formula & case & functional & remark & initial-state Zn 1s binding-energy shift (relative to its element's mean in the defect-free film) [eV] & initial-state Zn 1s binding-energy shift (relative to the same atom without the defect) [eV] \\
\hline
a-GaZnO (Ga:Zn = 1:5) & Zn atom (bonded to 4 O; 3.75 Å from the defect) at an O vacancy (charge 0; the missing O was bonded to 4 Zn; nearest metals Zn at 1.3 Å, Zn at 1.7 Å, Zn at 1.8 Å, Zn at 2.9 Å and Zn at 3.5 Å) & r2SCAN meta-GGA & not checked against measurements; a learned potential made the glass; with the core hole its sign may differ & -0.23 & -0.15 \\